Computed values

With DFT-PBE, we obtain for a Li(Zn) center (next to 12 Zn) in MoZn7 [#225] (1 in 28) an electronic density of states near the Fermi level (within about 0.4 eV) of 0.244 states/eV per atom.
With DFT-PBE, we obtain for Zr3Ru3V2Si [P-6] an electronic density of states near the Fermi level (within about 0.4 eV) of 0.943 states/eV per atom.
Calculations on TiMoS2Se2 [P3m1] with DFT (LDA) yield an electronic density of states near the Fermi level (within about 0.4 eV) of 0.308 states/eV per atom.
With LDA (VWN), we obtain for Ti2HfCN2 [#71] (under -0.8% of biaxial strain in the (100) plane (on the ordered crystal's own axes)) an electronic density of states near the Fermi level (within about 0.4 eV) of 0.321 states/eV per atom.
With rSCAN, we obtain for a Sb(Ge) center (site 4 of 6) in ordered Sn0.25Si0.25Ge0.5 [#6] (16.7% Sb) an electronic density of states near the Fermi level (within about 0.4 eV) of 0.249 states/eV per atom.
With DFT-PBE, we obtain for a Pb(In) center in LiRuIn2 [#225] (1 in 16) an electronic density of states near the Fermi level (within about 0.4 eV) of 0.516 states/eV per atom.
Calculations on Sr2Ni2SiGe [#25] with DFT (r2SCAN) yield an electronic density of states near the Fermi level (within about 0.4 eV) of 0.776 states/eV per atom.
Calculations on a V(P)⁰ center in Al3NPSb [#8] (36-atom cell) with DFT (r2SCAN) yield an electronic density of states near the Fermi level (within about 0.4 eV) of 0.148 states/eV per atom.